| formula | space group | case | functional | remark | result |
|---|---|---|---|---|---|
| rubidium silver bromide (RbAg₃Br₆) | Cmmm, orthorhombic | on the lattice of RbAg3Cl6 | WC | - | density of states within about 0.2 eV of the Fermi level 0.324 states/eV per atom |
| cerium yttrium rhodium phosphide (CeY₃Rh₄P₄) | C2, monoclinic | -1% biaxial strain in the (001) plane | PBEsol | doubtful: the average over energy may be far from the value at the Fermi level itself, and can even change the other way | density of states within about 0.4 eV of the Fermi level 0.912 states/eV per atom |
| magnesium lutetium telluride (Mg₃LuTe₄) | Cmmm, orthorhombic | - | PBEsol | - | formation energy -0.9 eV per atom |
| Ta-Mo-Ni-Al compound TaMoNiAl | F4̄3m, cubic | - | HSE06 | - | density of states within about 0.2 eV of the Fermi level 0.052 states/eV per atom |